{"compound": "monoclinic ZrO2", "space_group": "P21/c", "system": "Ni migration by the interstitial mechanism, path: the lowest for long-range travel within one plane, charge 0", "method": "r2SCAN meta-GGA", "remark": "not checked against measurements", "minimum eigenvalue of ΔP_ij = P_ij(saddle) − ⟨P_ij(ground state)⟩, averaged over orientations, P being the elastic dipole tensor (positive for expansion) [eV]": 0.1, "intermediate principal value of the saddle-point elastic dipole tensor relative to the orientation-averaged ground state (positive = expansive) [eV]": 12.7, "highest principal value of the activation elastic dipole tensor (saddle point minus orientation-averaged ground state, positive for expansion) [eV]": 13.2}
{"compound": "CaF2-type NiSi2", "system": "vacancy-assisted diffusion of substitutional B on Si sites, path: the lowest for long-range travel", "method": "r2SCAN meta-GGA", "remark": "not checked against measurements", "minimum eigenvalue of ΔP_ij = P_ij(saddle) − ⟨P_ij(ground state)⟩, averaged over orientations, P being the elastic dipole tensor (positive for expansion) [eV]": -4.4, "intermediate principal value of the saddle-point elastic dipole tensor relative to the orientation-averaged ground state (positive = expansive) [eV]": -3.3, "highest principal value of the activation elastic dipole tensor (saddle point minus orientation-averaged ground state, positive for expansion) [eV]": 3.1}
{"compound": "quartz (O2Si)", "space_group": "P3221", "system": "Ge diffusing interstitially, path: the lowest for long-range travel along one line, charge +2", "method": "DD-r²SCAN", "remark": "not checked against measurements", "minimum eigenvalue of ΔP_ij = P_ij(saddle) − ⟨P_ij(ground state)⟩, averaged over orientations, P being the elastic dipole tensor (positive for expansion) [eV]": -3.7, "intermediate principal value of the saddle-point elastic dipole tensor relative to the orientation-averaged ground state (positive = expansive) [eV]": -0.4, "highest principal value of the activation elastic dipole tensor (saddle point minus orientation-averaged ground state, positive for expansion) [eV]": 2.7}
{"compound": "4H-CSi", "space_group": "P63mc", "system": "B diffusing interstitially, path: the lowest for long-range travel within one plane, charge +3", "method": "r2SCAN meta-GGA", "remark": "a rival form or path lies close; not checked against measurements", "minimum eigenvalue of ΔP_ij = P_ij(saddle) − ⟨P_ij(ground state)⟩, averaged over orientations, P being the elastic dipole tensor (positive for expansion) [eV]": -1.0, "intermediate principal value of the saddle-point elastic dipole tensor relative to the orientation-averaged ground state (positive = expansive) [eV]": 6.2, "highest principal value of the activation elastic dipole tensor (saddle point minus orientation-averaged ground state, positive for expansion) [eV]": 11.2}